When the band of the bend of OH bonded to two Al and Mo (mixed with the bend of OH bonded to two Al; the 4th highest in wavenumber of 4 such; one mode per cell) at the reacting site after the step O-H* + MoOCl4 → O-MoOCl3* + HCl on hydroxylated α-Al2O3(0001), with 15.3 bridging OH per nm² (1.4 nm² cell) is calculated with r²SCAN+rVV10 (remark: such values missed their lab check in r2SCAN+rVV10; the product may have lower forms; less sure, as it couples to atoms that were held), the harmonic frequency ω is 793 1/cm. We ran r²SCAN+rVV10 on the band of the torsion of OH bonded to Hf (mixed with the Hf-O stretch of OH bonded to Hf; one mode per cell) at the reacting site before the step OH* + aniline → NHPh* + H2O on hydroxylated (-111) surface of monoclinic HfO2 with 2.3 terminal OH/nm² and 2.3 bridging OH/nm² (simulation cell of 1.3 nm²) (remark: such values missed their lab check in r2SCAN+rVV10) and found that its harmonic frequency ω is 533 1/cm. When H at an interstitial site in cubic Y2O3 (charge +1, C1 symmetry, local vibrational mode: the 2nd highest of 3, a bend or wag of H across its bond to O) is calculated with RPBE at r²SCAN's lattice, the harmonic frequency ω is 1011 1/cm. When substitutional Ge next to O at an interstitial site in c-Si (charge 0, C1 but nearly Cs symmetry, local vibrational mode: the 2nd highest of 2, mostly of atoms other than the defect's O) is calculated with PBEsol at r²SCAN's lattice, the ω_harm (64-site cell, 1 k-point) is 607 1/cm.